Simulation summary

formula, case, functional, remark, result
dimerized Si(100) (2×1) with a single F chemisorbed on every dimer atom, "one impact of a neutral 5 eV F atom, incidence normal to the surface, impact site 0.1 Å from the uppermost Si atom, passing 0.59 Å from F sitting 1.5 Å above the top and 0.10 Å from Si sitting at the top, target at 0 K, depths relative to the host's topmost atom, positive down", r²SCAN molecular dynamics, "the total energy wasn't well conserved; one trajectory, not a mean", kinetic energy of the slab (at 459.1 fs) 2.98 eV
clean monoclinic HfO2(-111) surface, "one impact of a neutral 25 eV Ar atom, polar angle 55° from the surface normal, flight line 1.80 Å from Hf 1.2 Å down from the top and 1.58 Å from O 0.4 Å down from the top, slab temperature 0 K, depth = distance below the highest host atom, negative if above", r²SCAN molecular dynamics, "one trajectory, not a mean", kinetic energy of the slab (at 36.8 fs) 0.30 eV; kinetic energy of the slab (at 43.3 fs) 1.11 eV; kinetic energy of the slab (at 63.8 fs) 5.36 eV; kinetic energy of the slab (at 89.1 fs) 6.72 eV; kinetic energy of the slab (at 112.7 fs) 5.75 eV; kinetic energy of the slab (at 147 fs) 6.74 eV
clean Cu(111), "one impact of a neutral 50 eV Ar atom, incident axis tilted 30° from the surface normal, two top-layer Cu atoms 0.44 and 1.77 Å off axis, slab T = 0 K, depth from the top host atom (+ below, − above)", r²SCAN molecular dynamics, "one trajectory, not a mean", kinetic energy of the slab (at 23.6 fs) 13.50 eV; kinetic energy of the slab (at 32.6 fs) 29.33 eV; kinetic energy of the slab (at 48.4 fs) 26.07 eV; kinetic energy of the slab (at 64.5 fs) 19.72 eV; kinetic energy of the slab (at 72.5 fs) 20.13 eV; kinetic energy of the slab (at 88.5 fs) 17.15 eV
rearranged form of amorphous Si3N4 with NH2 and NH, "one impact of a neutral 5 eV Cl atom, incident along the normal, aimed at a point 0.1 Å from the highest Si atom, on a line that passes 0.60 Å from H 0.7 Å above the top and 0.66 Å from N at the top, slab at 0 K, depths below the host's highest atom, negative above it", r²SCAN molecular dynamics, "the total energy wasn't well conserved; one trajectory, not a mean; a learned potential made the glass", kinetic energy of the slab (at 99.2 fs) 1.70 eV; kinetic energy of the slab (at 115.4 fs) 1.98 eV; kinetic energy of the slab (at 156.1 fs) 3.61 eV; kinetic energy of the slab (at 196.1 fs) 2.70 eV; kinetic energy of the slab (at 236.7 fs) 2.87 eV; kinetic energy of the slab (at 277.3 fs) 2.11 eV
"α-quartz SiO2(0001) with 9.7 geminal silanols per nm², after 9.7 exchanges per nm² of OH for Cl", "one impact of a neutral 50 eV Ar atom, incident along the normal, aimed at a point 0.1 Å from the highest Si atom, on a line that passes 1.31 Å from Cl 1.5 Å above the top and 0.10 Å from Si at the top, slab at 0 K, depths below the host's highest atom, negative above it", r²SCAN molecular dynamics, "one trajectory, not a mean", kinetic energy of the slab (at 207.8 fs) 14.46 eV; kinetic energy of the slab (at 499.3 fs) 5.79 eV
bare TiN(100) slab, "one impact of a neutral 25 eV Kr atom, 0° (normal) incidence, 1.08 Å from N at the surface top and 1.12 Å from Ti 0.2 Å below the top, 0 K, depth below the topmost host atom, negative for positions above it", r²SCAN molecular dynamics, "one trajectory, not a mean", kinetic energy of the slab (at 51.3 fs) 8.44 eV; kinetic energy of the slab (at 92.9 fs) 5.73 eV; kinetic energy of the slab (at 157.5 fs) 7.76 eV; kinetic energy of the slab (at 174.3 fs) 8.62 eV; kinetic energy of the slab (at 190.5 fs) 7.03 eV; kinetic energy of the slab (at 219 fs) 6.19 eV
bare MgO(100), "one impact of a neutral 50 eV Ar atom, incident along the normal, aimed at a point 0.1 Å from the highest Mg atom, on a line that passes 0.10 Å from Mg at the top and 0.09 Å from O 2.1 Å below the top, slab at 0 K, depths below the host's highest atom, negative above it", r²SCAN molecular dynamics, "one trajectory, not a mean", kinetic energy of the slab (at 28 fs) 26.54 eV; kinetic energy of the slab (at 69.4 fs) 16.49 eV; kinetic energy of the slab (at 112.9 fs) 19.01 eV; kinetic energy of the slab (at 148.3 fs) 17.18 eV; kinetic energy of the slab (at 165.2 fs) 13.21 eV; kinetic energy of the slab (at 200.7 fs) 12.48 eV